Calculated properties

Task: estimate the r²SCAN result for the Frank partial of vacancy type in ZnSe (space group F-43m) (Burgers vector 1/3⟨111⟩, line along ⟨110⟩, fault plane (111), lowest core structure found, dipole array with cores 17 Å apart) (remark: not checked against measurements).
Answer: shortest Zn-Se bond length at the Se core 2.34 Å, d_max(Zn–Se) at the Se core 2.63 Å and Se-Se bond length at the Se core 2.44 Å

Q: What does PW6B95-D3(BJ)//ωB97X-D3(BJ) give for the homogeneous gas reaction in which Pt(CH3)2 oxidatively adds HI to afford PtH(CH3)2I (remark: the same calculation in ωB97M-V missed its lab check on transition metals' reaction enthalpies)?
A: The molar reaction enthalpy Δ_rH at T = 298 K is -118.9 kJ mol⁻¹.

Task: estimate the r²SCAN result for the point defect W_Zr in ZrN (zirconium nitride) (space group Fm-3m) (rich conditions defined by equilibrium with the elemental solids or by vacancy formation energies falling to zero, other intermetallic or compound phases disregarded) (remark: not checked against measurements).
Answer: W impurity formation energy in the Zr-rich limit, referenced to bulk W 3.66 eV and W impurity formation energy in the N-rich limit, referenced to bulk W 1.45 eV

Q: What does RPBE//rev-vdW-DF2 give for the reaction Ti(CH3CH(CH3)O)4* → Ti(CH3CH(CH3)O)3(CH3C(CH3)O)* + H* on Si-terminated C54-TiSi2(111) (remark: DFT didn't follow the whole path)?
A: The saddle-point energy with respect to the gaseous reactant is 1.95 eV.

Task: estimate the r2SCAN+rVV10//rev-vdW-DF2 result for the surface reaction CH2C(CH2)O_ads → CH2C(CH)O_ads + H_ads on single-crystal Pt(111) (remark: not checked against measurements).
Answer: reaction energy for separately adsorbed reactants and products 0.36 eV

Q: What does transition-state theory on rev-vdW-DF2//r2SCAN+rVV10 (no better than guessing on published processes) give for the initial uptake of trichloro(cyclopentadienyl)hafnium with no inhibitor on bare Ru(0001) vs. a-HfO2 (6.7 OH/nm²) (precursor partial pressure 10 Pa) (remark: this method missed its lab check on sticking probabilities; first steps on ideal surfaces, not a film's selectivity; one patch of a glass that a learned potential made; this approach missed its lab check on selectivity; uptake on HfO2 may be too high; uptake on Ru(0001) may be too high)?
A: The decadic logarithm of the uptake rate ratio r(Ru(0001))/r(HfO2) at 150 °C is 0.0, the decadic logarithm of the uptake rate ratio r(Ru(0001))/r(HfO2) at 250 °C is 0.0 and the decadic logarithm of the uptake rate ratio r(Ru(0001))/r(HfO2) at 350 °C is 0.0.

Q: What does GGA-PBEsol give for wurtzite AlN alloyed with Ti at 2.08% of the metal sites and C at 2.08% of the non-metal sites (cell and ions relaxed to zero stress, single Al47TiCN47 SQS cell) (remark: the same calculation in r2SCAN+rVV10 missed its lab check)?
A: The electromechanical coupling coefficient k_t² is 7.7 %.

Task: estimate the LAK on r2SCAN geometries result for a Zn atom (neighbours O at 1.90, 1.94 and 2.11 Å; nearest metal Ga at 2.61 Å; 5.11 Å from the defect) at an O vacancy holding one H (charge 0; as H on metal; the missing O was bonded to 1 Ga and 2 Zn; nearest metals Zn at 1.4 Å, Zn at 2.0 Å, Ga at 2.6 Å, Ga at 3.2 Å and Zn at 3.5 Å) in amorphous Ga-Zn oxide (Ga:Zn = 1:2) (remark: not checked against measurements; a learned potential made the glass; the isotropic part lacks core polarization; this form is never the stable one in HSE06).
Answer: isotropic ⁶⁷Zn hyperfine coupling constant 219 MHz, ⁶⁷Zn hyperfine principal value (smallest in magnitude) 204 MHz, principal ⁶⁷Zn HFCC (middle in magnitude) 210 MHz and ⁶⁷Zn HFC tensor principal value of greatest magnitude 244 MHz

Task: estimate the r²SCAN result for F interstitial migration in Ni2Si (dinickel silicide) (space group Pnma) (at the top of the highest barrier on the 3D diffusion pathway, 2 Si and 4 Ni neighboring F).
Answer: lower vibrational energy ħω of F perpendicular to the migration path (host atoms fixed) 28 meV and upper local-mode energy ħω_⊥ of fluorine transverse to the path (frozen host) 37 meV

Task: estimate the PBEsol with a finer k-mesh on r2SCAN+rVV10 geometries result for a ferroelectric Pca2_1 ZrO2(001) film sandwiched between W-terminated WN(0001) electrodes under short-circuit conditions (single-domain slab with 8 cation planes, WN in the NiAs structure strained to fit it, atomically abrupt interfaces, polarization measured from the cubic fluorite structure) (remark: the same calculation in r2SCAN+rVV10 missed its lab check; the electrode is strained by up to 6.8%; includes any change in the interface's bonding).
Answer: electron barrier change ΔΦ_n upon polarization switching (away from the electrode minus toward it) 0.04 eV

Q: What does B2GP-PLYP-D3(BJ)//ωB97X-D3(BJ) give for the gas-phase dissociation HfCl(NH2)2 → HfCl(NH2) + NH2 (remark: not checked against measurements; the spin-orbit correction may lower a closed shell slightly too much)?
A: The bond dissociation energy at 0 K is 4.43 eV.

Q: What does r2SCAN + a Boltzmann size-effect model give for Mg2Ni3P (space group R-3m) ((11-20) top surface, current in that plane and perpendicular to [1-10-1], single crystal with fully diffuse surfaces) (remark: not checked against measurements; its bulk resistivity comes from a calculation that missed its lab check)?
A: The film resistivity ρ at t = 5 nm, T = 295 K is 32.3 micro-ohm cm, the film resistivity ρ at t = 10 nm, T = 295 K is 25.7 micro-ohm cm and the film resistivity ρ at t = 20 nm, T = 295 K is 22.3 micro-ohm cm.

Task: estimate the r2SCAN-D4//ωB97X-D3(BJ) result for the gas-phase dissociation SiH2(NMe3) → SiH2 + NMe3 (remark: not checked against measurements).
Answer: bond dissociation energy at 0 K 1.49 eV

Q: What does DD-PBE0 + transition-state theory with r2SCAN prefactors give for an O vacancy with two H inside, in amorphous GaZnO (cation ratio Ga:Zn = 2:1) (average over sites) (remark: a learned potential made the glass; not checked against measurements)?
A: The log10 rate constant (s⁻¹) at 100 °C for M–H → M′–H transfer over the lowest barrier, q = 0 is 1.8, the log10 rate constant (s⁻¹) at 250 °C for M–H → M′–H transfer over the lowest barrier, q = 0 is 5.1 and the log10 rate constant (s⁻¹) at 400 °C for M–H → M′–H transfer over the lowest barrier, q = 0 is 6.9.

Task: estimate the r²SCAN result for the H_i-H_i complex in m-zirconia (charge 0, atom: Zr with 2 H at 2.06 to 2.11 Å and 7 O at 2.09 to 2.27 Å, 2.1 Å from the defect).
Answer: ground-state Bader charge of Zr 2.64 e and Δq_Bader(Zr) relative to the pristine bulk -0.02 e

Task: estimate the ωB97M-V/SMD//B3LYP-D4 result for the aqueous oxidation of the Si-Ge bond of SiH2(OH)-Ge(SiH3)3 (a cluster model of SiGe) by HO2⁻ (3 further explicit waters, etchant at 1 mol/L, multistep oxidation) (remark: this method missed its lab check; ωB97M-V's barriers for Ge and SiGe are far above those from measured etch rates).
Answer: overall free-energy barrier ΔG‡ (25 °C, largest climb from the reactants or any earlier minimum) 31.1 kJ mol⁻¹, decadic logarithm of the Eyring–Polanyi rate per bond in s⁻¹ at 25 °C with etchant at 1 mol dm⁻³ 7.3 and decimal logarithm of the second-order Eyring rate coefficient per bond in dm³ mol⁻¹ s⁻¹ at 25 °C and infinite dilution 9.1